Computed values

## MnPSe3 [No. 148], at T = 300 K
r²SCAN+rVV10 results
50% quantile of the κ_L-weighted phonon frequency distribution for a 100 nm grain size: 46 cm⁻¹
90% quantile of the κ_L-weighted phonon frequency distribution for a 100 nm grain size: 99 cm⁻¹

## CdAlSbTe [R3m], at 300 K
r²SCAN+rVV10 results
phononic part of the thermal conductivity: 8.2 W m-1 K-1
lattice thermal conductivity without isotope scattering: 8.4 W m-1 K-1
κ_L at 100 nm grain size: 4.4 W m-1 K-1
thermal diffusivity due to phonons: 6.6 mm²/s
C_V per unit volume: 1.24 MJ/(m³ K)
anharmonic linewidth/frequency (heat-capacity-weighted, %): 1.0

## Ba2MgSi2O7 [No. 113], at T = 600 K
r²SCAN results
50% quantile of the κ_L-weighted phonon frequency distribution for a 100 nm grain size: 58 cm⁻¹
90% quantile of the κ_L-weighted phonon frequency distribution for a 100 nm grain size: 478 cm⁻¹

## Co10Ge3O16 [No. 166], at T = 300 K
r²SCAN+U results
phononic part of the thermal conductivity: 9.8 W m-1 K-1
lattice thermal conductivity without isotope scattering: 9.9 W m-1 K-1
κ_L at 100 nm grain size: 5.9 W m-1 K-1
thermal diffusivity due to phonons: 3.1 mm²/s
C_V per unit volume: 3.15 MJ/(m³ K)
anharmonic linewidth/frequency (heat-capacity-weighted, %): 2.1

## MgMnAsO6 [No. 163], at T = 600 K
r²SCAN+U results
upper cut-off frequency enclosing 50% of the integrated spectral thermal conductivity κ(ω): 101 cm⁻¹
upper cut-off frequency enclosing 90% of the integrated spectral thermal conductivity κ(ω): 203 cm⁻¹

## Sr3Mo2N6 [No. 44]
HSE06 results
high-frequency dielectric constant: 5.96
refractive index n: 2.44
double refraction: 0.461
below-bandgap Fresnel reflectance: 0.176
high-frequency polarizability α_∞: 26.2 Å³ per formula unit

## TaV(PO4)3 [No. 161]
r²SCAN+U results
minimum phosphorus–oxygen bond distance d_min: 1.51 Å
minimum vanadium–oxygen bond distance d_min: 1.90 Å
minimum tantalum–oxygen bond distance d_min: 1.94 Å

## BaCaSn [No. 62], electrons in the conduction band
HSE06+SOC results
300 K Seebeck coefficient when doped to 1e+18 carriers per cubic centimeter: -370 μV/K
300 K Seebeck coefficient when doped to 1e+19 carriers per cubic centimeter: -181 μV/K
300 K Seebeck coefficient when doped to 1e+20 carriers per cubic centimeter: -55 μV/K
300 K Seebeck coefficient when doped to 1e+21 carriers per cubic centimeter: -44 μV/K

## Na2Pt(OH)6 [No. 147], electrons in the conduction band
HSE06+SOC results
300 K Seebeck coefficient when doped to 1e+18 carriers per cubic centimeter: -656 μV/K
300 K Seebeck coefficient when doped to 1e+19 carriers per cubic centimeter: -458 μV/K
300 K Seebeck coefficient when doped to 1e+20 carriers per cubic centimeter: -263 μV/K
300 K Seebeck coefficient when doped to 1e+21 carriers per cubic centimeter: -90 μV/K

## Fe3OF5 [No. 12]
r²SCAN+U and HSE06 results
centre of the most intense infrared absorption band: 277 cm⁻¹
intensity of the strongest IR band: 412 km/mol
total integrated IR intensity: 3062 km/mol
max. polar LO freq.: 703 cm⁻¹

## LiCdPO4 [No. 33]
r²SCAN results
remark: without LO-TO splitting
maximum zone-center phonon frequency (no LO-TO splitting): 1121 cm⁻¹

## MgNb2S4 [No. 58]
r²SCAN results
mean on-site interatomic force constant (IFC) for Mg: 89 N/m
mean on-site interatomic force constant (IFC) for Nb: 320 N/m
mean on-site interatomic force constant (IFC) for S: 181 N/m